Calculated properties

When SnP (R-3m) is calculated with HSE06+D3(BJ) (remark: doubtful), the calculated bandgap energy is 0.2 eV.

When Pd2Ba2TeSeO12 (C2) (using the Ca2Pd2TeSeO12 cell parameters) is calculated with DFT-PBEsol, the me* is 1.44 m0.

When SnGe5Se6 (P2/m) is calculated with DFT-PBEsol, the volume per atom is 22 A^3/atom.

We ran DFT-PBEsol on Zn2Mg4S3Te3 (P3m1) (at 3 GPa) and found that its orientationally averaged effective hole mass (harmonic average) is 0.357 m0.

When AlB3P3As (Cm) is calculated with LAK, the orientationally averaged effective hole mass (harmonic average) is 0.344 m0.

When MoS2 (C2/m) is calculated with r2SCAN+rVV10, the heat of formation is -0.9 eV atom⁻¹. Experiment gives MoS2 (2H, P63/mmc) a formation enthalpy of -276.14 kJ/mol, or -0.95401 eV/atom (298 K).

When Cr2MgSrO8 (I-4m2) is calculated with DFT-r2SCAN, the heat of formation is -2.3 eV atom⁻¹.

We ran DFT-r2SCAN on BaTiO3 (P21/m) (remark: doubtful) and found that its me* is 2.51 m0. Measurements on BaTiO3 (P4mm) find an electron mass of 6.5 m_e (n-type).

We ran DFT-PBEsol on Sn4ZnAlIn4Mg2 (I222) (biaxial ε∥ = -1%, (010) plane) and found that its volume per atom is 24 A^3/atom.

We ran DFT-r2SCAN on Al3Co4Ti (I4/mmm) (at 12 GPa) and found that its net magnetic moment μ is 0.2 μB/atom.

When brownmillerite Sr2In2O5 (Ima2) (-0.5% uniaxial strain along [010]) is calculated with DFT-PBEsol, the calculated smallest direct gap is 0.980 eV.

When PdAgGa2 (P4/mmm) is calculated with DFT-HSE06, the D(E) averaged from about 0.2 eV below to about 0.2 eV above EF is 0.232 states/eV per atom.

We ran MACE-MPA-0 (machine-learned potential) on Ni3CoFe4 (P4mm) (+3% biaxial strain parallel to (100), zero out-of-plane strain) and found that its strain energy Es is 26.70 meV per atom and its average in-plane stress (tensile positive) is 11.64 GPa.

We ran MACE-MPA-0 (machine-learned potential) on MnNi2 (Cmcm) (remark: not the ground state) and found that its volume per atom is 12 A^3/atom.

When AuAgNi8 (P2/m) is calculated with MGGAC, the net magnetic moment μ is 0.6 μB/atom.

We ran BEEF-vdW on KHBr2 (I4/mcm) and found that its ΘD (elastic) is 161.7 K.

When ZrVS2Se2 (P-3m1) (at 2 GPa) is calculated with LDA (VWN) (remark: doubtful: the average over energy may be far from the value at the Fermi level itself, and can even change the other way), the D(E) averaged from about 0.2 eV below to about 0.2 eV above EF is 0.418 states/eV per atom and the spin polarization near the Fermi level is 15.82 %.

When Sr2SiGeH12 (R-3m) (+2.4% biaxial strain parallel to (0001), zero out-of-plane strain) is calculated with GLLB-SC, the calculated bandgap energy is 3.0 eV.

When ZrVFe3Co (R3m) is calculated with DFT-r2SCAN (remark: doubtful: it includes the strain energy of another functional's geometry), the heat of formation is 0.0 eV atom⁻¹.

We ran DFT-PBEsol on RuNa3F7 (Cm) and found that its ΘD (elastic) is 262.1 K.

When AuBa (Pnma) ([010] axis strained uniaxially by -0.75%) is calculated with DFT-PBEsol, the D(E) averaged from about 0.2 eV below to about 0.2 eV above EF is 0.629 states/eV per atom, the strain energy Es is 0.122 meV per atom and the uniaxial stress (+ tensile, − compressive) is -0.192 GPa.

We ran TPSS on GaV3C (Pm-3m) and found that its heat of formation is -0.3 eV atom⁻¹.

We ran AM05 on Cu2NiSn (P4/mmm) and found that its D(E) averaged from about 0.2 eV below to about 0.2 eV above EF is 0.440 states/eV per atom and its Fermi-surface average of vF is 7.093 10⁵ m/s.

When karrooite (magnesium dititanate) (Cmcm) is calculated with DFT-PBEsol, the orientationally averaged effective hole mass (harmonic average) is 1.049 m0.